Ti3NbCN3 (R3m) | PBEsol | minimum optical phonon frequency ω_min at the Γ point (imaginary modes negative) 149.1 cm-1 | phonon-induced electrical resistivity parallel to the basal plane at 300 K 18.73 micro-ohm cm | phonon resistivity ρ_ph parallel to c at T = 300 K 31.11 micro-ohm cm | λ 0.658 | 300 K electron mean free path 4.074 nm
TaVGa (Imma), -1% biaxial strain in the (100) plane | r2SCAN | minimum optical phonon frequency ω_min at the Γ point (imaginary modes negative) 118.2 cm-1
Ca2SrBaSb2O (I4mm, tetragonal) | BLYP | minimum optical phonon frequency ω_min at the Γ point (imaginary modes negative) 61.29 cm-1
Zn5S4Te (I-4m2) | LDA | minimum optical phonon frequency ω_min at the Γ point (imaginary modes negative) 50.58 cm-1
Pt2Ti3Si (P4/mmm, tetragonal) | optB88-vdW | minimum optical phonon frequency ω_min at the Γ point (imaginary modes negative) 56.61 cm-1
hafnium trisulfide (HfS3) (P21/m, monoclinic), ε_[100] = +3%, uniaxial | LDA | minimum optical phonon frequency ω_min at the Γ point (imaginary modes negative) 71.69 cm-1
hafnium nitride (HfN) (P-62m, hexagonal) | PBEsol | minimum optical phonon frequency ω_min at the Γ point (imaginary modes negative) 106.3 cm-1
yttrium tantalate (YTaO4) (I41/amd, tetragonal) | PET-MAD-S 1.6+D3(BJ) (machine-learned potential) | minimum optical phonon frequency ω_min at the Γ point (imaginary modes negative) 69.41 cm-1 | average lattice thermal conductivity at 300 K 3.762 W m⁻¹ K⁻¹ | basal-plane (⊥ c) lattice thermal conductivity at T = 300 K 3.358 W m⁻¹ K⁻¹ | lattice thermal conductivity in the c direction at 300 K 4.570 W m⁻¹ K⁻¹ | direction-averaged lattice contribution to the thermal conductivity at 300 K with every element isotopically pure 3.764 W m⁻¹ K⁻¹
CuCo2Nb3 (P-3m1, trigonal), ε_[11-20] = +1%, uniaxial | r2SCAN | minimum optical phonon frequency ω_min at the Γ point (imaginary modes negative) 110.7 cm-1
Sn3SiO8 (Immm, orthorhombic) | rigid-ion Morse (force field) | minimum optical phonon frequency ω_min at the Γ point (imaginary modes negative) 129.4 cm-1
HfTaNbC3 (Imm2), -1.5% uniaxial strain along [100] | PBEsol | minimum optical phonon frequency ω_min at the Γ point (imaginary modes negative) 142.9 cm-1
CrSbF6 (R-3), +1.5% shear strain between [1-100] and [0001] | HSE06 | minimum optical phonon frequency ω_min at the Γ point (imaginary modes negative) 53.38 cm-1
Zn2Cd2S3Se (Pmm2, orthorhombic) | PBEsol | minimum optical phonon frequency ω_min at the Γ point (imaginary modes negative) 45.34 cm-1
HfCuInSe3 (Cmcm, orthorhombic) | r2SCAN | minimum optical phonon frequency ω_min at the Γ point (imaginary modes negative) 24.56 cm-1
SnAg2TeO6 (R3, rhombohedral) | PBEsol | minimum optical phonon frequency ω_min at the Γ point (imaginary modes negative) 72.21 cm-1
GaCd2AgSe4 (I-42m, tetragonal) | PBEsol | minimum optical phonon frequency ω_min at the Γ point (imaginary modes negative) 32.80 cm-1 | average lattice thermal conductivity at 300 K 2.432 W m⁻¹ K⁻¹ | basal-plane (⊥ c) lattice thermal conductivity at T = 300 K 2.447 W m⁻¹ K⁻¹ | lattice thermal conductivity in the c direction at 300 K 2.401 W m⁻¹ K⁻¹ | direction-averaged lattice contribution to the thermal conductivity at 300 K with every element isotopically pure 2.447 W m⁻¹ K⁻¹
CsRbCaF4 (I4mm) | PBEsol | minimum optical phonon frequency ω_min at the Γ point (imaginary modes negative) 40.57 cm-1 | mean electronic dielectric constant ε_∞ 2.255 | n_avg (long-wavelength limit, mean over directions) 1.502 | double refraction (n_e − n_o) 0.006
CuSrP (P63/mmc, hexagonal) | r2SCAN | minimum optical phonon frequency ω_min at the Γ point (imaginary modes negative) 97.39 cm-1
NiFeMn2 (Pmm2, orthorhombic), 4 GPa | HSE06 | minimum optical phonon frequency ω_min at the Γ point (imaginary modes negative) 149.9 cm-1
CoHfSrAs2 (I-4m2, tetragonal) | PBEsol | minimum optical phonon frequency ω_min at the Γ point (imaginary modes negative) 82.81 cm-1
AlCuAgIr (F-43m, cubic) | PET-OMat-S (machine-learned potential) | minimum optical phonon frequency ω_min at the Γ point (imaginary modes negative) 126.3 cm-1
Cd3Mg2Se5 (I-4m2, tetragonal), ε_biax = +1% in the (001) plane | PBEsol | minimum optical phonon frequency ω_min at the Γ point (imaginary modes negative) 35.44 cm-1
CrZr4 (R-3m, rhombohedral) | r2SCAN | minimum optical phonon frequency ω_min at the Γ point (imaginary modes negative) 102.0 cm-1
Pt2Sn3S8Se2 (P3m1, trigonal), ε_[11-20] = -1%, uniaxial | PET-OMat-S+D3(BJ) (machine-learned potential) | minimum optical phonon frequency ω_min at the Γ point (imaginary modes negative) 17.35 cm-1